Simulation summary

The Si-Si pair (SiGa–SiGa) in zinc blende gallium(III) phosphide (q = 0, point group Cs) was studied in RPBE at r2SCAN's lattice (remark: the structure may be metastable in r2SCAN), where its ⟨d(Si–P)⟩ over 3 neighbours for the defect's Si with the shorter nearest P separation (64-site supercell, one k-point) equals 2.262 Å and its mean Si–P distance (3 P neighbours) at the defect Si with the longer distance to its nearest P, 64-site cell, 1 k-point equals 2.276 Å.